First-principles data

- coincidence interface of Si-terminated CoSi2(111) with two sheets of graphene, matched at 3:7 surface cells, rotated by 10.9°, graphene strained by 0.1% and 0.1%: r2SCAN+rVV10 (remark: an idealized interface) minimum Co-C separation across the interface 4.15 Å, minimum Si-C separation across the interface 3.40 Å